First-principles data

Nb2FeGa3 in P6_3/mmc, (10-10) slab, film thickness 13.1 Å by SOGGA -> work function 4.02 eV
Mn2ZnC in P6_3/mmc, (10-10) slab, film thickness 12.2 Å by r²SCAN -> work function 3.89 eV
iridium in P6_3/mmc, (0001) slab, film thickness 6.6 Å by WC -> work function 5.79 eV; vs measured: Ir (A1 (fcc), Fm-3m): work function 5.03 eV (thermionic emission)
LaTaGe in P4/nmm, (100) slab, film thickness 8.1 Å by HSE06 -> work function 3.27 eV
SrY4In5 in P4/mmm, (101) slab, film thickness 11.1 Å by HSE12s -> work function 3.30 eV
ordered Si0.5Sn0.5 in I2_13, (001) slab, slab thickness 14.3 Å, H-passivated by HSE06 -> work function 4.36 eV
ZrTi4Ir in C2/m, (010) slab, film thickness 4.5 Å by SG4 -> work function 4.02 eV
ZrTi3Te8 in R-3m, sheet, 3 layers by HSE06+D3(BJ) -> work function 4.87 eV